Calculated properties

MACE-MPA-0 (machine-learned potential) run on N1 Ni3 Sn1 (Pm-3m, #221), ε_biax = -1.5% in the (111) plane finished: lowest optical phonon at the zone centre (negative if imaginary) = -29.15 cm⁻¹
HSE06+D3(BJ) run on Te2 Zr1 (R-3m, #166), 1.5 GPa finished: lowest optical phonon at the zone centre (negative if imaginary) = 106.6 cm⁻¹
DFT (PBEsol) run on Ag1 Ge1 In1 Se4 (I-4, #82), +1.5% strain applied along the [001] axis finished: lowest optical phonon at the zone centre (negative if imaginary) = 48.82 cm⁻¹
r2SCAN meta-GGA run on CuAl (P4/mmm) finished: lowest optical phonon at the zone centre (negative if imaginary) = 245.0 cm⁻¹
MACE-MPA-0 (machine-learned potential) run on Ag2 Ca1 Ga1 S4 (I-42m, #121) finished: lowest optical phonon at the zone centre (negative if imaginary) = 27.32 cm⁻¹
r2SCAN meta-GGA run on Co3 Cs2 K1 Se6 (C2/m, #12), +2.4% biaxial strain parallel to (100), zero out-of-plane strain finished: lowest optical phonon at the zone centre (negative if imaginary) = 35.66 cm⁻¹
SevenNet-0 (machine-learned potential) run on O1 Sb1 Se1 (I4/mmm, #139) finished: lowest optical phonon at the zone centre (negative if imaginary) = -39.89 cm⁻¹
optB88-vdW run on O1 Pb1 (P63/mmc, #194), at the lattice parameters of BaO (remark: doubtful: the result may have an error that comes from the set-up or the analysis) finished: lowest optical phonon at the zone centre (negative if imaginary) = -230.5 cm⁻¹
r2SCAN meta-GGA run on Al2 As2 Ga1 In1 Sb2 (Pm, #6) finished: lowest optical phonon at the zone centre (negative if imaginary) = 44.20 cm⁻¹
HSE06 hybrid DFT run on Cd1 Se4 Zn3 (R3m, #160), 3 GPa finished: lowest optical phonon at the zone centre (negative if imaginary) = 31.92 cm⁻¹
r2SCAN meta-GGA run on Lu2 Mn3 Ni1 Si4 (C222, #21) (remark: doubtful) finished: lowest optical phonon at the zone centre (negative if imaginary) = 93.32 cm⁻¹
DFT (PBEsol) run on SnSi3Ge4 (Pm) finished: lowest optical phonon at the zone centre (negative if imaginary) = 65.06 cm⁻¹